DFT results

With r²SCAN, we obtain for Cr2Pd9Cu in P4/mmm a states at the Fermi level per eV per atom of its element (Cr 3d) of 1.75, a states at the Fermi level per eV per atom of its element (Pd 4d) of 1.28 and a states at the Fermi level per eV per atom of its element (Cu 3d) of 0.29.